First-principles data

r²SCAN run on beta-Si₃N₄, B_Si-Si_N complex, N sublattice position coordinated by 3 Si atoms, mean separation 1.73 Å, total spin magnetization 0 μB (charge state +2), 1 μB (charge state +1) (remark: such values missed their lab check) finished: relaxation energy (charge +2, from the geometry of charge +1) = 1.09 eV, Huang Rhys factor (charge +2, from the geometry of charge +1) = 25, effective phonon energy (charge +2, along the +2/+1 configuration coordinate) = 38 meV, relaxation energy (charge +1, from the geometry of charge +2) = 1.53 eV, Huang Rhys factor (charge +1, from the geometry of charge +2) = 33, effective phonon energy (charge +1, along the +2/+1 configuration coordinate) = 42 meV
r²SCAN run on 4H-SiC (P6₃mc), V_Si-Oᵢ complex, at the h site of Si, total magnetic moment 1 μ_B for q = +1 and 0 μ_B for q = 0 (remark: the same atoms are lower as another defect; the spin is unsure; may be a broken-symmetry spin state; such values missed their lab check) finished: relaxation energy (charge +1, from the geometry of charge 0) = 0.24 eV, Huang Rhys factor (charge +1, from the geometry of charge 0) = 7.1, effective phonon energy (charge +1, along the +1/0 configuration coordinate) = 24 meV, relaxation energy (charge 0, from the geometry of charge +1) = 0.89 eV, Huang Rhys factor (charge 0, from the geometry of charge +1) = 20, effective phonon energy (charge 0, along the +1/0 configuration coordinate) = 43 meV